First-principles data

| formula | symmetry | method | remark | result |
|---|---|---|---|---|
| beta-tellurium trioxide | - | a calculation of effective masses (r2SCAN on HSE06's structure, without spin-orbit coupling) | - | mh* along the heaviest direction 4.51 m0; energy separation to the next band at the valence band maximum 0.07 eV; smallest separation ΔE_min to the next band for near-edge hole states 0.00 eV; magnitude of the exchange splitting of the conduction band edge 0.00 eV; absolute VBM offset between spin channels 0.00 eV |
| Ge4Te3I2 | Cm | r2SCAN+rVV10 | - | mh* along the heaviest direction 1.69 m0; energy separation to the next band at the valence band maximum 0.48 eV; minimum energy separation to the next conduction band for states near the CBM 0.03 eV; smallest separation ΔE_min to the next band for near-edge hole states 0.27 eV; average in-plane hole effective mass 0.19 m0 |
| AlTeI | P21/c | r²SCAN | - | mh* along the heaviest direction 2.39 m0; energy separation to the next band at the valence band maximum 0.02 eV; minimum energy separation to the next conduction band for states near the CBM 0.00 eV; smallest separation ΔE_min to the next band for near-edge hole states 0.00 eV; average in-plane electron effective mass (r2SCAN) 0.87 m0 |
| MoTe4Br | P-1 | r²SCAN | - | mh* along the heaviest direction 1.78 m0; energy separation to the next band at the valence band maximum 0.31 eV; minimum energy separation to the next conduction band for states near the CBM 0.29 eV; smallest separation ΔE_min to the next band for near-edge hole states 0.17 eV; average in-plane hole effective mass (r2SCAN) 0.93 m0 |
| Al2Ga4O9 | C2/m | r²SCAN | - | mh* along the heaviest direction 11.2 m0; energy separation to the next band at the valence band maximum 0.12 eV; minimum energy separation to the next conduction band for states near the CBM 0.95 eV; smallest separation ΔE_min to the next band for near-edge hole states 0.01 eV |
| ZnMgCaN2 | P3m1 | r²SCAN | - | mh* along the heaviest direction 1.78 m0; energy separation to the next band at the valence band maximum 0.00 eV; smallest direct gap between the first and second conduction bands near the band edge 2.84 eV; smallest separation ΔE_min to the next band for near-edge hole states 0.00 eV; magnitude of the exchange splitting of the conduction band edge 0.00 eV; absolute VBM offset between spin channels 0.00 eV |
| HgBa2TeO6 | I4/m | r2SCAN+rVV10 | - | mh* along the heaviest direction 1.52 m0; energy separation to the next band at the valence band maximum 0.34 eV; smallest direct gap between the first and second conduction bands near the band edge 4.01 eV; smallest separation ΔE_min to the next band for near-edge hole states 0.16 eV; magnitude of the exchange splitting of the conduction band edge 0.00 eV; absolute VBM offset between spin channels 0.00 eV |
| thallium antimony sulfide (TlSbS2) | C2/c | r²SCAN | - | mh* along the heaviest direction 1.22 m0; valence-band DOS effective mass 1.02 m0; energy separation to the next band at the valence band maximum 0.19 eV; smallest separation ΔE_min to the next band for near-edge hole states 0.00 eV |
| ordered BiI0.75Br0.25 | Cm | r2SCAN+rVV10 | - | mh* along the heaviest direction 6.85 m0; energy separation to the next band at the valence band maximum 0.43 eV; minimum energy separation to the next conduction band for states near the CBM 0.40 eV; smallest separation ΔE_min to the next band for near-edge hole states 0.31 eV; averaged effective mass of the heavier carrier type (electron or hole) 0.81 m0 |
| SnCdTeO6 | P312 | r2SCAN+rVV10 | - | mh* along the heaviest direction 5.33 m0; energy separation to the next band at the valence band maximum 0.23 eV; minimum energy separation to the next conduction band for states near the CBM 4.18 eV; smallest separation ΔE_min to the next band for near-edge hole states 0.01 eV; magnitude of the exchange splitting of the conduction band edge 0.00 eV; absolute VBM offset between spin channels 0.00 eV |
| MgBaSi | Pnma | r2SCAN+rVV10 | - | mh* along the heaviest direction 0.45 m0; energy separation to the next band at the valence band maximum 0.16 eV; minimum energy separation to the next conduction band for states near the CBM 0.28 eV; smallest separation ΔE_min to the next band for near-edge hole states 0.00 eV; averaged effective mass of the heavier carrier type (electron or hole) 0.58 m0; contrast in directionality between electrons and holes 1.9 |
| AuCuI2 | I-42d | r2SCAN+rVV10 | - | mh* along the heaviest direction 0.76 m0; energy separation to the next band at the valence band maximum 0.02 eV; minimum energy separation to the next conduction band for states near the CBM 1.62 eV; smallest separation ΔE_min to the next band for near-edge hole states 0.00 eV |
| zinc titanium nitride (ZnTiN2) | Pmc21 | r²SCAN | - | mh* along the heaviest direction 4.07 m0; energy separation to the next band at the valence band maximum 0.33 eV; minimum energy separation to the next conduction band for states near the CBM 0.01 eV; smallest separation ΔE_min to the next band for near-edge hole states 0.00 eV; averaged effective mass of the heavier carrier type (electron or hole) 1.36 m0; heavier-to-lighter carrier mean effective mass ratio 1.07 |
| CuYTe2 | P63mc | r2SCAN+rVV10 | - | mh* along the heaviest direction 0.64 m0; energy separation to the next band at the valence band maximum 0.02 eV; minimum energy separation to the next conduction band for states near the CBM 0.05 eV; smallest separation ΔE_min to the next band for near-edge hole states 0.00 eV; complexity factor Nv*K* for electrons 5.1 |
| rock-salt BaO | Fm-3m | r²SCAN | - | mh* along the heaviest direction 1.05 m0; energy separation to the next band at the valence band maximum 0.23 eV; minimum energy separation to the next conduction band for states near the CBM 4.11 eV; smallest separation ΔE_min to the next band for near-edge hole states 0.14 eV; magnitude of the exchange splitting of the conduction band edge 0.00 eV; absolute VBM offset between spin channels 0.00 eV |
| AlGeTe | R-3m | r²SCAN | - | mh* along the heaviest direction 0.93 m0; energy separation to the next band at the valence band maximum 0.52 eV; minimum energy separation to the next conduction band for states near the CBM 1.19 eV; smallest separation ΔE_min to the next band for near-edge hole states 0.42 eV; average in-plane hole effective mass (r2SCAN) 0.93 m0 |
| tetragonal double perovskite strontium zinc tungstate | - | r²SCAN | - | mh* along the heaviest direction 1.76 m0; energy separation to the next band at the valence band maximum 0.06 eV; minimum energy separation to the next conduction band for states near the CBM 0.41 eV; smallest separation ΔE_min to the next band for near-edge hole states 0.00 eV |
| wurtzite MgTe | P63mc | r2SCAN+rVV10 | - | mh* along the heaviest direction 1.64 m0; energy separation to the next band at the valence band maximum 0.00 eV; minimum energy separation to the next conduction band for states near the CBM 0.35 eV; smallest separation ΔE_min to the next band for near-edge hole states 0.00 eV |
| FeRbSeS | Immm | r2SCAN+rVV10 | - | mh* along the heaviest direction 5.72 m0; energy separation to the next band at the valence band maximum 0.47 eV; minimum energy separation to the next conduction band for states near the CBM 0.00 eV; smallest separation ΔE_min to the next band for near-edge hole states 0.34 eV |
| TlGaO2 | Ima2 | r²SCAN | - | mh* along the heaviest direction 4.93 m0; energy separation to the next band at the valence band maximum 0.74 eV; minimum energy separation to the next conduction band for states near the CBM 1.49 eV; smallest separation ΔE_min to the next band for near-edge hole states 0.56 eV; magnitude of the exchange splitting of the conduction band edge 0.00 eV; absolute VBM offset between spin channels 0.00 eV |
| ordered GeTe0.75Se0.25 | R3m | r2SCAN+rVV10 | - | mh* along the heaviest direction 0.22 m0; energy separation to the next band at the valence band maximum 0.29 eV; minimum energy separation to the next conduction band for states near the CBM 0.24 eV; smallest separation ΔE_min to the next band for near-edge hole states 0.18 eV; p-type Nv*K* 7.6 |
| sodium bismuth sulfide (NaBiS2) | I41/amd | r2SCAN+rVV10 | - | mh* along the heaviest direction 1.73 m0; energy separation to the next band at the valence band maximum 0.59 eV; minimum energy separation to the next conduction band for states near the CBM 0.00 eV; smallest separation ΔE_min to the next band for near-edge hole states 0.26 eV; maximum electron or hole effective mass over all directions 2.14 m0 |
| CuTlS | P4/nmm | r2SCAN+rVV10 | - | mh* along the heaviest direction 1.04 m0; energy separation to the next band at the valence band maximum 0.63 eV; minimum energy separation to the next conduction band for states near the CBM 0.48 eV; smallest separation ΔE_min to the next band for near-edge hole states 0.47 eV; averaged effective mass of the heavier carrier type (electron or hole) 0.59 m0; contrast in directionality between electrons and holes 1.9 |
| MgGeO3 | Ibca | r²SCAN | or more | mh* along the heaviest direction 50 m0 |
| β-bismuth monoiodide | - | r2SCAN+rVV10 | - | mh* along the heaviest direction 0.72 m0; energy separation to the next band at the valence band maximum 0.47 eV; minimum energy separation to the next conduction band for states near the CBM 0.21 eV; smallest separation ΔE_min to the next band for near-edge hole states 0.36 eV |
| CdBa2As2 | Cmc21 | r2SCAN+rVV10 | - | mh* along the heaviest direction 1.24 m0; energy separation to the next band at the valence band maximum 0.17 eV; minimum energy separation to the next conduction band for states near the CBM 0.77 eV; smallest separation ΔE_min to the next band for near-edge hole states 0.11 eV; averaged effective mass of the heavier carrier type (electron or hole) 0.47 m0; contrast in directionality between electrons and holes 6.7 |
| AgMgInI6 | R3 | r2SCAN+rVV10 | - | mh* along the heaviest direction 4.06 m0; valence-band DOS effective mass 11.34 m0; energy separation to the next band at the valence band maximum 0.28 eV; smallest separation ΔE_min to the next band for near-edge hole states 0.00 eV |
| Ca3GeSe4 | R3m | r2SCAN+rVV10 | - | mh* along the heaviest direction 0.27 m0; energy separation to the next band at the valence band maximum 2.13 eV; minimum energy separation to the next conduction band for states near the CBM 0.42 eV; smallest separation ΔE_min to the next band for near-edge hole states 2.00 eV; magnitude of the exchange splitting of the conduction band edge 0.00 eV; absolute VBM offset between spin channels 0.00 eV |
| rhombohedral lanthanum gallate | R-3c | r²SCAN | - | mh* along the heaviest direction 2.20 m0; energy separation to the next band at the valence band maximum 0.72 eV; minimum energy separation to the next conduction band for states near the CBM 0.40 eV; smallest separation ΔE_min to the next band for near-edge hole states 0.16 eV |
| In2O2ICl | Pmm2 | r2SCAN+rVV10 | or more | mh* along the heaviest direction 50 m0 |
| BiSbO2I2 | P4mm | r2SCAN+rVV10 | - | mh* along the heaviest direction 15.61 m0; valence-band DOS effective mass 4.35 m0; energy separation to the next band at the valence band maximum 0.34 eV; smallest separation ΔE_min to the next band for near-edge hole states 0.16 eV; average in-plane hole effective mass 0.58 m0 |
| Bi3O2SBr3 | P4mm | r2SCAN+rVV10 | or more | mh* along the heaviest direction 50 m0 |